Calculated properties

Ba2SeS (R-3m), interstitial H, in the growth that favours it most
functional: r²SCAN+rVV10 with HSE06 band edges
formation energy with Fermi level at valence band top (charge +1): -0.06 eV
formation energy with Fermi level at valence band top (charge -1): 3.58 eV